Calculated properties

Crystal	Case	Functional	Result
encounter complex in the gas-phase protolytic reaction of Ga(CH₃)₂F with HF yielding Ga(CH₃)F₂ and CH₄	singlet state	ωB97X-D3(BJ)	r_Ga–C (bond cleaved in the reaction) 1.95 Å; Mayer bond order of the Ga–C bond broken in the reaction 1.07; r_H–F (bond cleaved in the reaction) 0.98 Å; Mayer bond order of the H–F bond broken in the reaction 0.80; separation of the gallium and fluorine atoms between which the reaction forms a bond 2.27 Å; Mayer bond order (MBO) of the Ga–F bond created during the reaction 0.24
transition state of the gas-phase ligand exchange Ga(CH3)3 + Si(CH3)3(N(CH3)2) → Ga(N(CH3)2)(CH3)2 + Si(CH3)4	on the singlet potential energy surface	ωB97X-D3(BJ)	d(Ga–C) of the breaking bond 2.20 Å; order of the breaking gallium-carbon bond from Mayer analysis 0.48; d(Si–N) of the breaking bond 2.05 Å; order of the breaking silicon-nitrogen bond from Mayer analysis 0.57; Ga···N separation in the nascent bond 1.97 Å; Mayer bond order of the incipient Ga···N bond 0.60
Ga(CH₃)₃ + SiHCl → Ga(SiHClCH₃)(CH₃)₂ (insertion, gas phase)	-	ωB97X-D3(BJ)	internuclear separation of the reacting Ga–C bond in the first reactant 1.97 Å; Mayer bond order (MBO) of the reactive Ga–C bond in the first reactant 1.03; first reactant's Hirshfeld charge on gallium 0.52 e
Ga(C₂H₅)(OH)₂ + H₂O → Ga(OH)₃ + C₂H₆ protolysis transition state in the gas phase	on the singlet potential energy surface	ωB97X-D3(BJ)	d(Ga–C) of the breaking bond 2.16 Å; order of the breaking gallium-carbon bond from Mayer analysis 0.58; d(H–O) of the breaking bond 1.24 Å; order of the breaking hydrogen-oxygen bond from Mayer analysis 0.45; Ga···O separation in the nascent bond 1.97 Å; Mayer bond order of the incipient Ga···O bond 0.61